Calculated properties

When Ti2InSb3 (space group P-4m2) is calculated with r2SCAN meta-GGA, the ⟨V_Bader⟩(Ti) is 12.3 Å³, the ⟨V_Bader⟩(In) is 20.8 Å³ and the ⟨V_Bader⟩(Sb) is 28.7 Å³.